Simulation summary

compound & space group & system & functional & remark & result \\
\hline
one additional Cl atom incorporated in an amorphous Ta$_2$N matrix & - & in one cell, at the highest saddle of the easiest endless path, with nearby atoms Ta 2.37, Ta 2.37, Ta 2.37, Ta 2.38, Ta 2.63, Ta 2.78 Å away & r2SCAN meta-GGA & a learned potential made the glass; no mode is imaginary here, as the unstable one also moves the host & frequency of the lowest of three localized Cl vibrations with the host held fixed 199 cm^-1; frozen-host Cl vibrational frequency ν$_2$ (second of three in ascending order) 350 cm^-1; wavenumber of the highest of three localised chlorine modes in a rigid host 412 cm^-1 \\
β-Ga$_2$O$_3$:S (C2/m) with [S] = 1.6×10²¹ cm⁻³ (2.78% of the O sites) & - & periodic array of neutral dopants, site beside 3 Ga (1 of them tetrahedral), at the undoped r2SCAN lattice, no spin-orbit coupling & r2SCAN meta-GGA & not checked against measurements; the valence band edge is ill-defined & theoretical mean energy of the in-gap impurity band above the valence band maximum 0.33 eV; theoretical bottom of the impurity band in the band gap, measured from the valence band maximum 0.15 eV; theoretical energy above the VBM of the top of the impurity band in the bandgap 0.46 eV; degree of filling of the impurity band in the forbidden gap 100 %; degree of localisation on S of the impurity band in the gap 31 %; fraction of the in-gap impurity band localized on the nearest neighbors of S 7 % \\
surface reaction W(CH$_3$)Cl$_4$* + H* ⟶ WCl$_4$* + CH$_4$* on the W(110) slab & - & - & rev-vdW-DF2 & this method missed its lab check; the path may rise further; only an estimate, as no saddle converged & barrier height from the separately adsorbed reactants 1.39 eV \\
tmm adsorbed on Ru(0001) & - & tmm: trimethylenemethane & optB88-vdW//rev-vdW-DF2 & the same calculation in rev-vdW-DF2 missed its lab check & formation energy referenced to gas-phase CH$_4$ and H$_2$ 2.14 eV \\
diamond cubic Si & Fd-3m & N migration by the interstitial mechanism, path: the lowest for long-range travel, charge -1 & HSE06 hybrid DFT & - & migration barrier 0.45 eV \\
O vacancy in a-InGaZnO$_4$ & - & E$_F$ at CBM, ½O$_2$ as reference state, 168-atom structure no. 8 & HSE06 (relaxed in HSE06) & a learned potential made the glass; not checked against measurements; corrected for the glass's own relaxation; a lower path may be missing & sum of the lowest formation energy and the long-range migration barrier, charge +2 3.70 eV \\
molybdenum monocarbide & P$\bar{6}$m2 & H interstitial migration, at the energy maximum along the 3D migration pathway, H 1-fold coordinated by C, host C pushed off regular sites & r2SCAN meta-GGA & - & energy ħω of the lower of the two H modes transverse to the diffusion path (frozen lattice) 247 meV; higher H vibrational frequency ħω normal to the jump path in a rigid host lattice 329 meV \\
gas-phase dissociative electron attachment e⁻ + Mo(NtBu)2 → Mo(NtBu)⁻ + NtBu & - & - & PBE0-D3(BJ)//ωB97X-D3(BJ) & not checked against measurements; a ground state's spin is unsure & thermodynamic threshold (T = 0 K) 3.94 eV \\
Ca-Zr co-doped h-BN-like AlN (8.33% Ca, 8.33% Zr of cation sites), constrained to be planar & - & zero external stress, random alloy modelled by one Al$_{40}$Ca$_4$Zr$_4$N$_{48}$ SQS & HSE06 on r2SCAN+rVV10 geometries & not checked against measurements & E$_{VBM}$ − E$_{VBM}$(wurtzite), aligned at the anions 0.66 eV; conduction band minimum relative to that of the wurtzite phase, anion-aligned 0.08 eV \\
polar orthorhombic (Pca21) HfO2 & - & (001) film at 0% biaxial strain & r2SCAN meta-GGA & not checked against measurements & ε$_r$^S (static, mean) 21.6; ε$_{zz}$^S (static, z along the film normal) 22.0; mean electronic dielectric constant 4.71; ε$_a$ at fixed strain (static, long axis) 19.2; static dielectric constant along b at fixed strain 23.7; static dielectric constant along the polar c axis at fixed strain 22.0 \\
reaction C2H2* → 2 CH* on Si-terminated MnP-type RhSi(011) (axes b < a < c) & - & - & rev-vdW-DF2 & this method missed its lab check & activation energy (E$_a$) relative to the adsorbed reactant state 2.44 eV; apparent activation barrier, referenced to the gas-phase reactant 0.25 eV \\
bare AlN(10-10) & - & surface Al atom (bonded to 3 N, and to C of the adsorbate; level with the adsorbate-free surface's top heavy atom) beside intact adsorbed AlMe2Cl, coverage 1.08 per nm² & HSE06 ΔSCF on r2SCAN+rVV10 geometries & its lab check passed, but had no case like this; its calibration, in a metal, may not carry over; at best metastable, as a reacted form is lower & aluminum 2p3/2 ionisation energy referred to the adsorbate-free surface's vacuum level after calibration against a single measured line 78.20 eV \\
surface reaction NH$_2$(ads) → NH(ads) + H(ads) on the Mo/N-terminated (001) plane of β-Mo$_2$N & - & - & harmonic transition-state theory on RPBE//rev-vdW-DF2 & - & base-10 logarithm of the forward reaction rate constant in s⁻¹ at 200 °C 1.4; base-10 logarithm of the forward reaction rate constant in s⁻¹ at 300 °C 3.4; base-10 logarithm of the forward reaction rate constant in s⁻¹ at 400 °C 4.9; log10 of the reverse rate constant in s⁻¹ at 300 °C, per site at unit coverages 0.7 \\
3C-SiC & F-43m & W on Si's site, charge +2, no free-carrier scattering, 1e20 defects/cm³ & HSE06 (partly with r2SCAN force constants) + T-matrix and Boltzmann transport & the same calculation in r2SCAN missed its lab check on dopants that give free carriers; the defect's scattering is probably a little low; from a small supercell, whose images affect the defect strongly & avg. phonon-defect scattering rate (ΔIFC only, f = 2 THz) 0.15 ns⁻¹; avg. phonon-defect scattering rate (ΔIFC only, f = 3 THz) 0.77 ns⁻¹; avg. phonon-defect scattering rate (ΔIFC only, f = 4 THz) 2.5 ns⁻¹; avg. phonon-defect scattering rate (ΔIFC only, f = 6 THz) 12 ns⁻¹; avg. phonon-defect scattering rate (ΔIFC only, f = 8 THz) 40 ns⁻¹; avg. phonon-defect scattering rate (ΔIFC only, f = 12 THz) 46 ns⁻¹ \\
the aqueous cleavage of the Si-Ge bond of SiH(GeH3)F-GeH3 (a cluster model of SiGe) by HF & - & 3 further explicit waters, etchant at 1 mol/L, associative path & r2SCAN-D4/SMD//B3LYP-D4 & this method missed its lab check & free energy of the pre-reaction complex with respect to the isolated reactants at 25 °C 29.1 kJ/mol; activation free energy ΔG‡ from the isolated reactants to TS1 at 25 °C (H transfer with formation of the Si-F bond) 28.2 kJ/mol; Gibbs energy change from the separated reactants to the first intermediate (adduct) at 25 °C 24.8 kJ/mol; free energy of the second transition state (Si–Ge bond breaking) relative to the isolated reactants at 25 °C 68.3 kJ/mol; free energy of intermediate 2, with the bond cleaved and a new group on the centre, relative to the isolated reactants at 25 °C 56.5 kJ/mol; G(TS3, H transfer) − G(isolated reactants) at 25 °C 81.2 kJ/mol \\
gaseous CH2FCN & - & name: fluoroacetonitrile & CCSD(T)//ωB97X-D3(BJ) & - & vertical IE 13.08 eV; adiabatic ionization energy 12.64 eV \\
the gas-phase dissociation CuCp(OH2)⁺ (rearranged) → Cu(OH2)⁺ + Cp & - & - & ωB97M-V//ωB97X-D3(BJ) & not checked against measurements & dissociation energy (T = 0 K) 2.32 eV \\
non-crystalline In–Ga–Zn oxide with [In]:[Ga]:[Zn] = 3:1:2 & - & In atom (bonded to 5 O at 2.06 to 2.30 Å), sample 3, generated by quenching, no defect introduced & r2SCAN meta-GGA & such values missed their lab check, which had only other elements; a learned potential made the glass & ¹¹⁵In NQCC (C_Q) 174 MHz; quadrupolar asymmetry parameter η$_Q$ 0.61 \\
the gas-phase reaction GaMe2(NSi2H6) → GaMe2 + NSi2H6 & - & NSi2H6: disilylamido & CCSD(T)//PBE0-D3(BJ) & not checked against measurements & DH_298 (bond dissociation enthalpy) 433.0 kJ/mol \\
wurtzite Zn0.67Mg0.33O with Ce on 2.08% of the cation sites and compensating vacancies on 2.08% of the cation sites & - & stress-free, one quasi-random Zn30Mg16CeO48 cell, single domain & HSE06 hybrid DFT & not checked against measurements & piezoelectric constant e$_{33}$ 1.35 C/m2; piezoelectric constant e$_{31}$ -0.47 C/m2; piezoelectric constant e$_{15}$ -0.37 C/m2; clamped-film piezoelectric coefficient e$_{31}$,f -1.12 C/m2 \\
amorphous indium-zinc oxide (1:3 In:Zn) & - & O atom (of a hydroxyl; neighbours Zn at 1.98 Å (which has 4 O), In at 2.28 Å (5 O); H at 0.987 Å; 0.99 Å from the defect) at interstitial H (charge +1; as a hydroxyl; nearest metals Zn at 2.3 Å, In at 2.7 Å, Zn at 2.7 Å, Zn at 2.8 Å and In at 2.8 Å), broadening of 1 eV, energy axis shifted so the ZnO peak matches experiment & r2SCAN with a full core hole & such values missed their lab check; a learned potential made the glass & oxygen K-edge photoabsorption onset (defined by σ reaching 0.25 Mb) 532.90 eV; normalized first moment of the O K-edge XAS spectrum over 528–548 eV 539.16 eV; position of the 1st of 2 absorption peaks at the O K edge 534.4 eV; hν at the 2nd of 2 O K-edge absorption maxima 537.9 eV \\
gaseous Sn(OAc)⁻ & - & triplet, rearranged, anion of: (acetato)tin & r2SCAN-D4//ωB97X-D3(BJ) & the singlet is spin-contaminated, so the true gap is probably about twice this & relative electronic energy of the singlet (triplet = 0) 0.20 eV \\
gas-phase reaction Al(OEt)3 + NH3 → Al(NH2)(OEt)2 + EtOH & - & - & CCSD(T)//PBE0-D3(BJ) & not checked against measurements & molar enthalpy of reaction, Δ_rH_m, at 298 K 45.5 kJ/mol \\
MeCHO adsorbed on hydroxylated anatase TiO2(001), with 4.7 terminal OH per nm² & - & undissociated, 0.78 molecules/nm² & r2SCAN+rVV10 & the real surface's reconstruction is left out; at best metastable, as a reacted form is lower in r2SCAN+rVV10 & minimum O-Ti distance between adsorbate O and surface Ti 2.30 angstrom; maximum adsorption-induced C–O bond length change 0.019 angstrom; largest adsorption-induced change in C-C bond length -0.017 angstrom; maximum adsorption-induced C–H bond length change -0.013 angstrom \\